Simulation summary

## AgAuSc2O4 (P2/m), temperature: 300, carriers: holes, doping: 19
AMSET in r2SCAN results
p-type carrier mobility at 300 K computed with AMSET: 86 cm² V⁻¹ s⁻¹
S (AMSET, p = 10¹⁹ cm⁻³, T = 300 K): 237 μV/K